TaWSe4 in Pmmn, +2% uniaxial strain along [001]; PBE+D3(BJ); cell volume per atom 20.8 A^3/atom
InB2N3, nanosheet, uniaxially strained in-plane by +0.75%, normal to a shortest lattice vector; hybrid DFT (HSE06); calculated electronic band gap 4.37 eV
Hf2ZrCN2 in C2, C2 site ordering; DFT (PBE); cell volume per atom 12.1 A^3/atom
4H-zinc(II) sulfide in P63mc, biaxially strained by -3% in the (0001) plane; HSE06@PBE; calculated minimum vertical band gap 3.229 eV; vs experiment: unstrained ZnS (4H, P63mc): band gap = 3.85 eV
NaAu2N in P4/mmm; RPBE; E_form 0.32 eV per atom
TaVS8 in P422, fixed TaNbS8 cell; MS2; degree of spin polarisation around EF 18.26 %
EuPtAlGe2 in Imm2; MACE-MPA-0 (machine-learned potential) (remark: without LO-TO splitting); highest optical phonon frequency at Γ 300 1/cm
YSc2AlN4 in C2, biaxially strained by +1.5% in the (100) plane; DFT (PBEsol); d_max from Sc to its first coordination shell 2.358 angstrom; εzz (z normal to the (100) plane) -0.706 %
Rb6MnFeO5 in Cm; PBE+U; lattice parameter along the a axis 7.142 angstrom; cell parameter along the b axis 12.34 angstrom; lattice parameter c 7.104 angstrom; β (conventional cell) 90.10 °
CuGa2SnN4 in P-6m2; PET-MAD-S 1.6 (machine-learned potential); elastic tensor component C44 68.77 GPa
In5AlP6 in Cm, -3% uniaxial strain along [001]; PBE+D3; calculated electronic band gap 0.91 eV
trimolybdenum heptaantimonide in Im-3m; DFT (PBEsol); cell volume per atom 21.7 A^3/atom
B1 caesium iodide, biaxially strained by +1.5% in the (001) plane; PET-MAD-S 1.6 (machine-learned potential); E(ε) − E(0) 1.823 meV/atom; mean biaxial stress (tension positive) 0.316 GPa
CuFe5Se6 in P-3m1, -3% axial strain in the [11-20] direction; DFT (PBEsol) (remark: doubtful); lattice parameter along the a axis 3.722 angstrom; lattice parameter c 15.22 angstrom; ρ 7.658 g cm⁻³; shortest Cu–neighbor distance in the first coordination shell 2.537 angstrom; d_max from Cu to its first coordination shell 2.685 angstrom; mean lateral strain ε_lat 1.729 %
CoNi3GeSi3 in Pm; DFT (PBEsol); lattice parameter along the a axis 5.197 angstrom; cell parameter along the b axis 3.258 angstrom; lattice parameter c 5.688 angstrom; ρ 6.757 g cm⁻³; mean distance to the closest neighbouring atom 2.273 angstrom; β (conventional cell) 90.11 °
PdIrSi in P-62m; DFT (PBEsol) (remark: doubtful: it includes the strain energy of another functional's geometry); E_form -0.57 eV per atom
TiV in Cmmm; DFT-LDA; cell volume per atom 14.0 A^3/atom
Al3As2Sb in I-4m2; PBE+D3(BJ); calculated minimum vertical band gap 1.223 eV
Co3NiSi8 in Cmmm; GFN1-xTB (tight binding); cell volume per atom 13.9 A^3/atom
PbSi4C7 in P-6, P = 1 GPa; HSE06@PBE; calculated minimum vertical band gap 0.772 eV
In2YAlN4 in Fmm2; HSEsol; calculated electronic band gap 2.16 eV
Ru3Ir in Pmm2, biaxially strained by +3% in the (001) plane; DFT (PBE); d_max from Ir to its first coordination shell 2.810 angstrom; εzz (z normal to the (001) plane) -1.743 %
Cu2InScO4 in C2/m; MACE-MPA-0 (machine-learned potential); E_form -1.87 eV per atom
IrRh in P4/mmm; DFT (PBE); density of states within about 0.4 eV of the Fermi energy 1.220 states/eV per atom; ΔE vs. Pmmm order 0.952 meV/atom